HSE06 run on Se1 Te1 Zn2 (112̄0) (space group P3m1), 8.3 Å thick layer finished: calculated lowest direct bandgap = 2.902 eV [experimental value: bulk ZnSe0.5Te0.5 (alloy, F-43m): band gap 2.3 eV]
HSE06@PBE run on As2 Ba1 Ca2 (space group Cmc2₁) finished: calculated lowest direct bandgap = 1.588 eV